First-principles data

compound; case; method; surface energy [J/m2]
MnP-type nickel monosilicide; (010) face, 10.2 Å film; DFT-PBE; 1.83